At the r²SCAN level, CuNaSiS3 (Cc) shows an electronic permittivity of 5.50, a lowest optical vibration at Γ of 59 cm⁻¹ and a highest vibration at Γ, with the longitudinal shift of 611 cm⁻¹. According to r²SCAN+D4, B2SeS (P-3m1) has a shear modulus of 36 GPa and a Young's modulus of 88 GPa.